{"formula": "1T-TaS2", "sg": "P-3m1", "case": "+2.4% uniaxial strain along [11-20]", "xc": "r2SCAN+D3(BJ)", "lowest zone-centre optic mode frequency (negative when imaginary) [1/cm]": 217.3}